{"formula": "Ge(100)-(2×1) with every dimer capped by one OH and one H, the OH groups aligned on one side of the row", "case": "C atom (in C9H24HfN3; bonded to 3 H and C; one of 3 alike) of the adsorbed product of the step O-H* + Hf(NEtMe)4 → O-Hf(NEtMe)3* + HNEtMe, coverage 0.78 per nm²", "xc": "PBEsol ΔSCF on r2SCAN+rVV10 geometries", "remark": "its lab check passed, but had no case like this; the product may have lower forms", "carbon 1s ionisation energy referred to the adsorbate-free surface's vacuum level after calibration against a single measured line [eV]": 289.63}
{"formula": "P42/nmc-phase HfO2 whose cation sites are 18.8% Al and whose O sites are 4.69% vacant, the vacancies compensating the dopant", "case": "stress-free, one quasi-random Hf26Al6O61 cell", "xc": "r2SCAN+rVV10", "remark": "the tetragonal cell is distorted, and is tetragonal only on average", "effective coordination number around Al": 4.6, "mean bond length at Al sites [Å]": 1.849, "effective coordination number around Hf": 6.5, "mean bond length at Hf sites [Å]": 2.121, "effective coordination number around O": 3.1, "mean bond length at O sites [Å]": 2.058}
{"formula": "SiH overlayer on Co(0001)", "case": "0.85 nm² cell", "xc": "r2SCAN+rVV10//rev-vdW-DF2", "remark": "not checked against measurements; lies above a mixture of thinner and denser layers in rev-vdW-DF2; its magnetic state may differ from rev-vdW-DF2's", "mean reaction energy per adsorbate for forming the adlayer from SiH4(g) and H2(g), at 4.7 nm⁻² [eV]": -1.05, "mean reaction energy per adsorbate for forming the adlayer from SiH4(g) and H2(g), at 7.1 nm⁻² [eV]": -1.10, "mean reaction energy per adsorbate for forming the adlayer from SiH4(g) and H2(g), at 10.6 nm⁻² [eV]": -1.03, "mean reaction energy per adsorbate for forming the adlayer from SiH4(g) and H2(g), at 16.5 nm⁻² [eV]": -0.51}
{"formula": "initially clean NiAl(110) after adsorption of 17.3 H atoms per nm²", "case": "0.92 nm² cell", "xc": "r2SCAN+rVV10", "initial-state mean Bader charge of the surface aluminum atoms that go on to bond 2 added H [e]": 1.51, "mean net atomic charge (Bader) after modification, surface Al with 2 added H neighbours [e]": 2.10, "average initial length of the Al–Ni back bonds left unbroken by the modification, for surface Al atoms that bond to 2 added H [Å]": 2.508, "mean d(Al–Ni) of intact back bonds, post-modification, surface Al with 2 added H [Å]": 2.452}
{"formula": "the aqueous cleavage of the Si-O bond of Si(OSiH3)F2-OSiH3 (a cluster model of SiO2) by HCl", "case": "3 further explicit waters, etchant at 1 mol/L, its parts already together, an alternative to the lowest path found, direct path with no adduct", "xc": "DLPNO-CCSD(T)/CBS//B3LYP-D4 plus ωB97M-V/SMD solvation", "remark": "this method missed its lab check", "ΔG‡ at 25 °C (maximum rise in G from the reactants or any prior minimum) [kJ mol⁻¹]": 95.9}
{"formula": "amorphous gallium zinc oxide with an atomic Ga:Zn ratio of 1:1", "case": "O atom (bonded to 2 Ga and 1 Zn; 2.73 Å from the defect) at interstitial H (charge +1; as a hydroxyl; nearest metals Ga at 2.3 Å, Zn at 2.3 Å, Ga at 2.4 Å, Ga at 2.6 Å and Zn at 2.8 Å)", "xc": "DFT-r2SCAN", "remark": "not checked against measurements; a learned potential made the glass; without the cell's charged background, about 0.2 eV higher per unit of positive charge; with the core hole its sign may differ", "ΔE_B(O 1s, initial state) with respect to the pristine-film O average [eV]": 0.71, "initial-state oxygen 1s core-electron binding energy minus that of the same atom without the defect [eV]": 0.16}
{"formula": "a free-standing (111) film of 3 cation layers cut from polar orthorhombic (Pca21) HfO2", "case": "polar axis c, with 4 H2O taken up on each face per 45 Å² cell", "xc": "PBEsol on r2SCAN+rVV10 geometries", "remark": "not checked against measurements; some molecules are loosely bound and turn easily; sensitive to the arrangement of H", "vacuum level difference between the polar faces (positive minus negative) [eV]": -2.32}
{"formula": "amorphous indium gallium oxide with an atomic In:Ga ratio of 1:1", "case": "O atom (bonded to 2 In and 1 Ga; 2.86 Å from the defect) at an O vacancy holding one H (charge -1; as H on metal; the missing O was bonded to 3 In; nearest metals In at 1.6 Å, In at 2.1 Å, Ga at 3.1 Å, In at 3.5 Å and In at 3.6 Å)", "xc": "LAK on r2SCAN geometries", "remark": "such values missed their lab check; a learned potential made the glass; it may ionize in a larger cell; metals trap two of the electrons, and in HSE06 such forms are almost never as stable as charge +1", "electric quadrupole coupling constant C_Q of the O-17 nucleus [MHz]": 4.62}
{"formula": "unsupported 10-cation-layer (111) slab cleaved from ferroelectric o-ZrO2 (Pca21)", "case": "polar axis c, with 1 × (OH⁻ added on the positive face and H⁺ added on the negative face) per 46 Å² cell", "xc": "one-shot HSE06 on r2SCAN+rVV10 orbitals and geometries", "remark": "this method missed its lab check; sensitive to the arrangement of H; the k-mesh can miss a band edge", "ionization energy from the bulk VBM at the positive polar surface [eV]": 7.70, "ionisation energy from the bulk band edge (polarisation's negative face) [eV]": 7.08}
{"formula": "the reaction CH2C(CH)CH2O* → CH2C(C)CH2O* + H* on Ru(10-15)", "xc": "harmonic transition-state theory on r2SCAN+rVV10//rev-vdW-DF2", "remark": "the same calculation in rev-vdW-DF2 missed its lab check on barriers", "log10 of the forward rate constant in s⁻¹ at 200 °C": 13.0, "log10 of the forward rate constant in s⁻¹ at 300 °C": 13.1, "log10 of the forward rate constant in s⁻¹ at 400 °C": 13.1, "log10 of the reverse reaction rate per site in s⁻¹ at unit coverages and 300 °C": 5.4}
{"formula": "amorphous In-Ga-Zn-O (In:Ga:Zn = 5:1:3)", "case": "Zn atom (bonded to 5 O; to 4 O without the defect; 3.30 Å from the defect) at interstitial H (charge -1; as a hydroxyl; nearest metals Zn at 2.7 Å, In at 2.8 Å, In at 2.8 Å, In at 2.8 Å and Zn at 2.9 Å)", "xc": "DFT-r2SCAN", "remark": "such values missed their lab check; a learned potential made the glass; it may ionize in a larger cell; metals trap two of the electrons, and in HSE06 such forms are almost never as stable as charge +1; includes a lasting rearrangement of the glass", "zinc-67 quadrupolar coupling C_Q [MHz]": 17.0, "EFG asymmetry parameter η": 0.30}
{"formula": "orthorhombic Al6Re", "sg": "Cmcm", "case": "(111) top surface, current along [1-10], single crystal with fully diffuse surfaces", "xc": "r2SCAN + a Boltzmann size-effect model", "remark": "not checked against measurements; its bulk resistivity comes from a calculation that missed its lab check", "resistivity at 295 K for a film thickness of 5 nm [μΩ·cm]": 105, "resistivity at 295 K for a film thickness of 10 nm [μΩ·cm]": 85.3, "resistivity at 295 K for a film thickness of 20 nm [μΩ·cm]": 75.0}
{"formula": "amorphous InGaZnO4 (cooled at 270 K/ps)", "case": "Ga atom (bonded to 5 O at 1.90 to 2.10 Å), defect-free, quenched sample 6", "xc": "r2SCAN with semicore states", "remark": "such values missed their lab check; a learned potential made the glass", "⁷¹Ga quadrupole coupling C_Q (eQV_zz/h) [MHz]": -17.0}
{"formula": "gaseous POBr3", "case": "name: tribromooxophosphorus", "xc": "binary-encounter-Bethe (BEB) theory on Hartree-Fock orbitals with an ωB97M-V threshold", "remark": "not checked against measurements", "Maxwellian electron-impact ionization rate coefficient at T_e = 2 eV [m³/s]": 2.3e-16, "Maxwellian electron-impact ionization rate coefficient at T_e = 3 eV [m³/s]": 2.4e-15, "Maxwellian electron-impact ionization rate coefficient at T_e = 5 eV [m³/s]": 1.8e-14, "Maxwellian electron-impact ionization rate coefficient at T_e = 10 eV [m³/s]": 9.7e-14}
{"formula": "the reaction SiCl2N(CH3)2* → SiClN(CH3)2* + Cl* on Ni/Si-terminated NiSi(111)", "xc": "harmonic transition-state theory on RPBE//rev-vdW-DF2", "log10 of the forward rate constant in s⁻¹ at 200 °C": 1.4, "log10 of the forward rate constant in s⁻¹ at 300 °C": 3.3, "log10 of the forward rate constant in s⁻¹ at 400 °C": 4.7}
{"formula": "initially bare Si0.5Ge0.5(100), with buckled dimers (p(2×2)), after adsorbing 4.9 Br per nm²", "case": "removal of one surface atom as GeBr4(g), 1.23 nm² cell", "xc": "rev-vdW-DF2//r2SCAN+rVV10", "remark": "not checked against measurements; an upper bound; one random arrangement of the alloy", "E_removal (easiest site found, any ligands from the surface) [eV]": 5.74}